Calculated properties

| formula | space group | system | theory | result |
|---|---|---|---|---|
| Y4PdGa12(100) surface | Im-3m | PdGa8-terminated, with Ga beneath and, on the other side, Ga-terminated, with Y4Ga2 beneath | r2SCAN meta-GGA | mean E_surf 1.18 J/m²; azimuthally averaged mean surface stress (tensile > 0) 0.9 N/m |
| Y3ScRh8 | R3m | neutral Y vacancy, under Y-rich growth conditions, 3a site at x = 0, y = 0, z = 0.5 | r2SCAN meta-GGA | defect formation enthalpy ΔHf 2.71 eV |